Computed values

diffusion of N along the fcc Rh Σ5 (210)[001] symmetric tilt GB / DFT-r2SCAN (remark: this method missed its lab check) / energy change on segregation from the lowest-energy site in bulk Rh (negative if energetically favourable) -1.18 eV